Simulation summary

Q: What does RPBE on r²SCAN geometries give for the tellurium recoil atom in Sb2Te3 (tetradymite structure, recoil atom with 6 Sb bonds, 140-atom supercell at 0 K, r2SCAN+rVV10 equilibrium lattice, kicked along [0.66 -1 0.34 -0.02], 48° off the nearest bond, line of flight 0.9 Å from the Te atom 4.2 Å ahead, one trajectory, recoil energy 15.7 eV) (remark: not checked against measurements)?
A: The maximum potential energy along the trajectory relative to the perfect crystal is 10.92 eV.